Simulation summary

SevenNet-0 (machine-learned potential) run on cubic Au3NaTe4V in #215 (remark: without LO-TO splitting) finished: top zone-centre optical mode = 191 cm⁻¹
GFN1-xTB (tight binding) run on monoclinic C3Si7 in #8, +2.4% biaxial strain in the (001) plane, other dimensions held finished: energy difference ΔE with respect to the unstrained lattice = 16.41 meV atom⁻¹, ⟨σ∥⟩ (tension positive) = 7.059 GPa
PET-MAD-S 1.6 (machine-learned potential) run on N-Nb2O5 in C2/m, -3.6% biaxial strain in the (001) plane finished: energy difference ΔE with respect to the unstrained lattice = 40.33 meV atom⁻¹, ⟨σ∥⟩ (tension positive) = -12.93 GPa
LAK run on KLaBr4 in P4/mmm finished: formation enthalpy = -2.35 eV atom⁻¹